Calculated properties

* hexagonal NbN in P63mc: SevenNet-l3i5 (machine-learned potential) energy relative to the P63/mmc structure 337.8 meV/atom
* BN in Fmm2: PET-MAD-S 1.6 (machine-learned potential) (remark: doubtful: it includes the strain energy of another functional's geometry) energy relative to the P63/mmc structure -7.14 meV/atom
* rhombohedral graphite (C): GFN1-xTB (tight binding) energy relative to the P63/mmc structure -0.01 meV/atom
* tetragonal CuSe in P4/nmm: DFT (r2SCAN) (remark: doubtful: it includes the strain energy of another functional's geometry) energy relative to the P63/mmc structure 73.08 meV/atom
* hexagonal InSe in P63/mmc, wurtzite starting geometry: optB88-vdW (remark: doubtful: it includes the strain energy of another functional's geometry) energy relative to the P63/mmc structure 152.8 meV/atom
* orthorhombic CeNiSn in Pnma: DFT (PBEsol) energy relative to the P63/mmc structure -63.27 meV/atom
* trigonal Hf2N2S in P-3m1: DFT (PBE) energy relative to the P63/mmc structure 15.69 meV/atom
* γ-CuBr, sphalerite-type input structure: PBE+D3(BJ) energy relative to the P63/mmc structure -31.57 meV/atom